Calculations on MgCN₂ (magnesium carbodiimide) (R3̄m, rhombohedral) (ε_biax = -1.5% in the (112̄0) plane, all other strains zero) with GGA-PBEsol yield a computed energy band gap of 3.68 eV.
With MACE-MPA-0 (machine-learned potential), we obtain for Ni6Al5Sn (Cmmm) a lowest ω_opt(Γ) (< 0 if imaginary) of 75.10 1/cm.
With GGA-PBEsol, we obtain for Pt₃Ta (Pm3̄m, cubic) a density of states within about 0.2 eV of the Fermi energy of 1.260 states/eV per atom, a mean magnitude of the group velocity on the Fermi surface of 2.566 10⁵ m/s, a polycrystalline shear modulus in the Voigt-Reuss-Hill approximation of 81.51 GPa, a modulus of elasticity (Hill average) of 223.7 GPa, a C11 of 403.9 GPa and a C12 of 235.8 GPa.
With r²SCAN, we obtain for Ba₂MnSe₄ (Fmmm, orthorhombic) (-1% uniaxial strain parallel to [100]) (remark: not the ground state) a net magnetic moment μ of 0.00 μ_B/atom.
Calculations on tetragonal barium tungsten oxide (I41/a symmetry prior to optimization) with r2SCAN50 yield a computed minimum direct energy gap of 9.549 eV.
Calculations on Cd₂O₃Zn (P3̄m1, trigonal) with SCAN (remark: doubtful: it includes the strain energy of another functional's geometry) yield a ΔHf of -1.31 eV per atom.
Calculations on BaO₆Sb₄ (P4/mmm, tetragonal) (constrained to the BaV₄O₆ lattice) with GGA-PBEsol yield a computed energy band gap of 0.00 eV.
With MGGAC, we obtain for Au₇Ga₂In₂ (C2/m, monoclinic) a density of states within about 0.4 eV of the Fermi energy of 0.269 states/eV per atom.